{"formula": "CsMg3ZnAs3 (cesium magnesium zinc arsenide)", "sg": "Pmm2", "xc": "r²SCAN+rVV10", "mean Bader charge (Cs) [e]": 0.77, "mean Bader charge (Mg) [e]": 1.59, "mean Bader charge (Zn) [e]": 0.41, "mean Bader charge (As) [e]": -1.99}
{"formula": "La3NiGaS7 (lanthanum nickel gallium sulfide)", "sg": "P63", "xc": "r2SCAN meta-GGA", "mean Bader charge (La) [e]": 1.96, "mean Bader charge (Ni) [e]": 0.83, "mean Bader charge (Ga) [e]": 1.31, "mean Bader charge (S) [e]": -1.15}
{"formula": "Tl2PbUSe4", "sg": "P2/m", "xc": "r²SCAN+rVV10", "mean Bader charge (Tl) [e]": 0.56, "mean Bader charge (Pb) [e]": 0.94, "mean Bader charge (U) [e]": 1.95, "mean Bader charge (Se) [e]": -1.00}
{"formula": "Sr5Ir6O18 (strontium iridium oxide)", "sg": "Im-3", "xc": "r2SCAN meta-GGA", "mean Bader charge (Sr) [e]": 1.64, "mean Bader charge (Ir) [e]": 1.84, "mean Bader charge (O) [e]": -1.07}